elementary step AlH2Cl* → AlH2* + Cl* at the Al/Ni-terminated (110) surface of NiAl / optB88-vdW//rev-vdW-DF2 (remark: the same calculation in rev-vdW-DF2 missed its lab check; no saddle was found on the path; the top lies below the separated reactants or products) / energy barrier of the proposed pathway from the adsorbed reactant 0.51 eV / apparent barrier along the proposed path, referenced to the gas-phase reactant -1.37 eV
clean MgO(100), Cl atom (bonded to Mg of the surface) of reacted SiMe3Cl (split into C3H9Si (on O) and Cl (on Mg)), adsorbed at a surface density of 0.71 × 10¹⁴ per cm² / r2SCAN+rVV10 (remark: other products may be lower) / Cl(adsorbate)-Mg(surface) bond distance 2.39 Å / height h above the top non-H atom of the adsorbate-free slab 2.6 Å
amorphous MoO3 with 4.1 OH per nm² (a model of molybdenum's native oxide), reaction C3H9OSi* + H2 → C3H10OSi + H* at a full inhibitor layer of (dimethylamino)trimethylsilane (bound by SiMe3(NMe2) + H* → SiC3H9* + C2H7N; 2.7 per nm²), 1.46 nm² cell, gas at 10 Pa / transition-state theory on optB88-vdW//r2SCAN+rVV10 (remark: r2SCAN+rVV10 missed its lab check on layers' densities and losses; one patch of a glass that a learned potential made) / Arrhenius desorption energy E_des of the gaseous product, T = 250 °C 0.70 eV / common logarithm of k_des in s⁻¹ for the volatile product at 250 °C 10.8
atomic F adsorbed on bare diamond(100), with symmetric dimers (2×1), coverage 0.99 per nm² / rev-vdW-DF2//r2SCAN+rVV10 (remark: the same calculation in r2SCAN+rVV10 missed its lab check) / adsorbate binding energy Eb (more negative = stronger binding) -4.48 eV / adsorption energy using one-half the total energy of free F2 as the zero -3.30 eV
Si–O bond scission in aqueous Si(OH)2F-OSi(OH)3, a molecular model of SiO2, by H2O with the aid of HF, 3 extra explicit H2O, [etchant] = 1 M, associative alternative to the lowest pathway found / PBE0-D3(BJ)/SMD//B3LYP-D4 (remark: this method missed its lab check) / Gibbs free energy barrier at 25 °C (largest rise from the reactants or any preceding minimum) 81.7 kJ/mol
reaction SiH2N(CH3)2* → SiHN(CH3)2* + H* on Si-terminated ZrSi2(021) (axes c < a < b) / harmonic transition-state theory on r2SCAN+rVV10//rev-vdW-DF2 (remark: the same calculation in rev-vdW-DF2 missed its lab check on barriers) / log10(k1/s⁻¹), forward step, T = 200 °C 8.7 / log10(k1/s⁻¹), forward step, T = 300 °C 9.5 / log10(k1/s⁻¹), forward step, T = 400 °C 10.0 / log10 of the reverse reaction rate per site in s⁻¹ at unit coverages and 300 °C 5.8
zincblende SiGe, B in an interstitial position (B_i), atomically ordered alloy, net magnetization 1 μB/cell (q = 0), 0 μB/cell (q = -1), metastable structure at q = 0 / DD-r2SCAN (remark: one charge is never the lowest (negative U); the carrier changes its orbital on the way; from an extrapolated curve; such barriers missed their lab check, and real ones can be far lower) / classical electron capture barrier at charge 0 from the configuration coordinate diagram 0.08 eV
InGaZnO4 in the amorphous phase, In atom (with a share of the trapped electrons; neighbours O at 2.11, 2.11, 2.13 and 2.28 Å; nearest metal In at 3.11 Å; 2.1 Å from the defect) at an O vacancy (charge 0; the missing O was bonded to 2 In, 1 Ga and 1 Zn; nearest metals In at 1.9 Å, Zn at 2.0 Å, Ga at 2.0 Å, In at 2.1 Å and Zn at 3.3 Å) / r²SCAN (remark: a learned potential made the glass) / increase in s-electron count within the atomic sphere relative to the same atom without the defect 0.06
vapor-phase abstraction reaction of WO2Cl2 with hydrogen atoms producing WO2Cl and HCl / transition-state theory with Eckart tunneling on r2SCAN-D4//ωB97X-D3(BJ) (remark: not checked against measurements; strong spin-orbit coupling is left out) / log10 of the high-pressure-limit rate constant (cm³ molecule⁻¹ s⁻¹) at 100 °C -12.4 / log10 of the high-pressure-limit rate constant (cm³ molecule⁻¹ s⁻¹) at 200 °C -12.0 / log10 of the high-pressure-limit rate constant (cm³ molecule⁻¹ s⁻¹) at 300 °C -11.7 / log10 of the high-pressure-limit rate constant (cm³ molecule⁻¹ s⁻¹) at 400 °C -11.5
amorphous HfO2 with 6.7 OH per nm², reaction Ru(tmm)(CO)3 → Ru(tmm)(CO)2* + CO (Ru(tmm)(CO)3 = tricarbonyl(trimethylenemethane)ruthenium) at a full inhibitor layer of trimethoxy(propyl)silane (bound by Si(nPr)(OMe)3 + H* → SiC5H13O2* + CH4O; 2.5 per nm²), less one molecule per cell,, 1.19 nm² cell, gas at 10 Pa / transition-state theory on optB88-vdW//r2SCAN+rVV10 (remark: not checked against measurements; one patch of a glass that a learned potential made; with estimated vibrations) / log10 of the rate constant from the adsorbed state in s⁻¹ at 250 °C -6.2
zinc-blende AlAs in F-43m, interstitial O, neutral / PBEsol (remark: from a small supercell, whose images affect the defect strongly; rough, as an atom is too loosely held to be harmonic) / on-site force constant of O along the softest direction 0.3 eV/Å² / on-site force constant of O along the intermediate principal axis 3.6 eV/Å² / maximum principal value of the onsite force-constant tensor Φii of the oxygen atom 43.0 eV/Å²
gas-phase reaction InMe3(PH3) → InMe3 + PH3 / ωB97M(2)//PBE0-D3(BJ) (remark: this method missed its lab check) / BDE at 298 K 29.9 kJ/mol
Ru(CH2C(CH)CH2) adsorbed on Ru(0001) precovered with 11.8 O per nm², 1.02 nm² of surface per periodic cell / r2SCAN+rVV10//rev-vdW-DF2 (remark: the same calculation in rev-vdW-DF2 missed its lab check on clean surfaces; it binds differently on the clean surface) / ΔE_ads relative to the clean surface (positive = weaker adsorption) 2.23 eV
bixbyite indium sesquioxide in Ia-3, #206, Al replacing In (Al_In), charge +1, spin 1/2, on the In site with 6 O at a mean 2.19 Å, about C2 symmetry, nucleus: In with 6 O at 2.12 to 2.24 Å, 5.1 Å from the atom with the most spin, mean of 2 alike / HSE06 (remark: the isotropic part lacks core polarization) / smallest-magnitude principal component of the indium-115 hyperfine interaction -7.62 MHz / principal ¹¹⁵In hyperfine coupling constant of intermediate magnitude -8.69 MHz / largest-magnitude principal value of the ¹¹⁵In hyperfine tensor -8.79 MHz
polar orthorhombic (Pca21) HfO2 with Ce on 6.25% of the cation sites, (111) film at 0% biaxial strain, one quasi-random Hf30Ce2O64 cell / LDA (remark: not checked against measurements) / a-axis lattice constant 5.196 Å / lattice constant b 5.011 Å / c 5.031 Å
rhodium aluminide (RhAl) in Pm-3m, #221, [001](110) slip, 2% biaxial tensile strain in the plane / r²SCAN (remark: not checked against measurements) / unstable stacking energy, atoms relaxed only perpendicular to the fault plane 1548 mJ/m² / fractional slip displacement at the energy maximum, relaxed only along the plane normal 0.5 / τ_max (relaxed only along the normal) 16.29 GPa
V_O filled by two H in amorphous Ga-Zn-O, Ga:Zn = 5:1, EF = CBM, chemical-potential references ½O2, ½H2 / DD-PBE0 (remark: a learned potential made the glass; not checked against measurements) / standard deviation of the defect formation energy across sites (q = +2) 0.63 eV / standard deviation of the defect formation energy across sites (q = 0) 0.66 eV
elementary step CH3CH2CH2* → CH3CHCH2* + H* on the N-terminated (10-11) surface of ε-phase TaN / harmonic transition-state theory on r2SCAN+rVV10//rev-vdW-DF2 (remark: the same calculation in rev-vdW-DF2 missed its lab check on barriers) / log10(k1/s⁻¹), forward step, T = 200 °C 10.7 / log10(k1/s⁻¹), forward step, T = 300 °C 11.1 / log10(k1/s⁻¹), forward step, T = 400 °C 11.4 / log10 of the reverse reaction rate per site in s⁻¹ at unit coverages and 300 °C 2.4
amorphous indium gallium oxide with an atomic In:Ga ratio of 1:1, O atom (bonded to 2 In and 1 Ga; 3.10 Å from the defect) at interstitial H (charge -1; as H on metal; nearest metals In at 1.8 Å, Ga at 2.3 Å, Ga at 2.9 Å, In at 3.0 Å and Ga at 3.2 Å) / r²SCAN (remark: not checked against measurements; a learned potential made the glass; usually not the lowest form at this charge; without the cell's charged background, about 0.2 eV higher per unit of positive charge; with the core hole its sign may differ) / O 1s BE shift (initial state only) vs. mean O BE of the defect-free film -0.02 eV / ΔEB(O 1s, initial state) with respect to the same site in the defect-free cell -0.13 eV
In-Ga-Zn oxide (amorphous, 4:1:1 metal atomic ratio), Zn atom (neighbours O at 1.94, 1.97, 1.99, 2.18 and 2.34 Å; nearest metal In at 3.12 Å), quenched structure 4, no defects / r²SCAN (remark: not checked against measurements; a learned potential made the glass) / Zn 1s BE shift (initial state only) vs. mean Zn BE of the defect-free film -0.24 eV
oxygen adatom on the Si-terminated (111) facet of C54-type TiSi2 already carrying 13.2 adsorbed Si atoms per nm², 1.36 nm² of surface per periodic cell / rev-vdW-DF2 (remark: the search may have missed a lower arrangement of the layer) / nearest surface Si distance from adsorbate O 1.68 Å
gas-phase dissociative ionization e⁻ + AuMe3 → AuMe2⁺ + CH3 + 2 e⁻ / B2GP-PLYP-D3(BJ)//ωB97X-D3(BJ) (remark: not checked against measurements) / thermochemical threshold at 0 K 9.03 eV
nickel monosilicide (NiSi) in Pnma, #62, freestanding (001) thin film (t = 0.84 nm), 12 atomic planes, both sides ending in Si 0.59 Å above the adjacent Ni plane as cut, ordered Cl overlayer adsorbed on the upper side at 5.9 atoms nm⁻², current in the [010] direction at 300 K / PBEsol on rescaled r2SCAN geometries (remark: not checked against measurements; for the clean film: a slightly lower magnetic state may exist) / ballistic conductance normalized to the clean-film value in the same crystallographic direction 0.879
In-Ga-Zn oxide (amorphous, 2:1:1 metal atomic ratio), In atom (with a share of the trapped electrons; neighbours O at 2.08, 2.17, 2.18 and 2.22 Å; nearest metal Zn at 2.65 Å; 1.86 Å from the defect) at an O vacancy (charge 0; the missing O was bonded to 3 In and 1 Zn; nearest metals Zn at 1.8 Å, In at 1.9 Å, In at 2.1 Å, In at 2.2 Å and In at 3.6 Å) / LAK ΔSCF on r2SCAN geometries (remark: not checked against measurements; a learned potential made the glass; includes a lasting rearrangement of the glass) / In 3d XPS binding energy shift vs. the mean over In atoms in the defect-free film -0.49 eV
cubic yttrium(III) oxide in Ia-3, #206, In replacing Y (In_Y), substitutional 8a site bonded to 6 O, mean bond length at the site 2.28 Å, atoms exchanged with the pure elemental phases / rev-vdW-DF2 with HSE06 band edges (remark: not checked against measurements) / defect formation energy at mid-gap 5.42 eV / ground-state defect charge for EF − EV = Eg/2 0.00 e
N-covered RuAl(110) at a coverage of 1.0 N atoms/nm², starting from the clean surface, reaction NH3(g) → N(surface) + 3/2 H2(g), simulation cell with a 1.00 nm² cross-section parallel to the surface / r2SCAN+rVV10 (remark: this method missed its lab check; r2SCAN+rVV10's magnetism here may be an artefact) / average reaction energy from zero to this coverage 0.01 eV
amorphous indium zinc oxide with an atomic In:Zn ratio of 1:2, O atom (bonded to 2 In and 1 Zn; 3.47 Å from the defect) at interstitial H (charge -1; as a hydroxyl; nearest metals Zn at 2.4 Å, Zn at 2.5 Å, In at 2.6 Å, In at 2.6 Å and In at 2.8 Å) / LAK on r2SCAN geometries (remark: such values missed their lab check; a learned potential made the glass; it may ionize in a larger cell; metals trap two of the electrons, and in HSE06 such forms are almost never as stable as charge +1; includes a lasting rearrangement of the glass) / NQCC C_Q for ¹⁷O 4.11 MHz
dissociation step *Si(CH3)(OH) → *SiCH3 + *OH on the (110) facet of W / r2SCAN+rVV10//rev-vdW-DF2 (remark: not checked against measurements) / ΔE of reaction with adsorbates at infinite separation -0.87 eV
the gas-phase ligand exchange SiH2I2 + BH3 → SiH3I + BH2I / ωB97M-V//ωB97X-D3(BJ) (remark: not checked against measurements) / Δ‡H at 298 K (singlet PES, referenced to separated reactants) 40.5 kJ/mol
zinc-blende GaAs in F-43m, vacancy of As, charge 0, spin 1/2, about Cs symmetry, nucleus: As with 4 Ga at 2.45 to 2.49 Å, 2.49 Å from the atom with the most spin / HSE06 (remark: this charge is never the stable one) / ⁷⁵As NQCC 22.7 MHz / η 0.28 / Voronoi spin population of the atom 0.050 electrons / s-orbital spin population in the atom's PAW sphere 0.005 electrons / spin-up minus spin-down p occupation in the atom's PAW sphere 0.019 electrons / d-orbital spin population in the atom's PAW sphere 0.002 electrons
gaseous NiFCl, name: chlorofluoronickel / ωB97M-V//ωB97X-D3(BJ) (remark: not checked against measurements) / vertical ionization energy 11.77 eV / EA_vert 2.49 eV / adiabatic electron affinity EA_ad 2.59 eV / vertical photodetachment energy of the anion 2.75 eV
N dangling bond (backed by three Ga) near the interface of Al2O3 on GaN(0001), 1.1 Å into the GaN from interface 2, the N face, (000-1), of GaN against Al2O3, total charge 0, reaction: N-H + H′2 → N-H′ + HH′ / RPBE + transition-state theory with a kT/h prefactor (remark: one path at one site in one model; not checked against measurements) / log10 kf (kf in s⁻¹, ZPE-corrected) at 125 °C -8.5 / log10 kf (kf in s⁻¹, ZPE-corrected) at 400 °C 0.5 / zero-point-corrected log10 of the reverse reaction rate in s⁻¹ at 125 °C -8.5 / zero-point-corrected log10 of the reverse reaction rate in s⁻¹ at 400 °C 0.5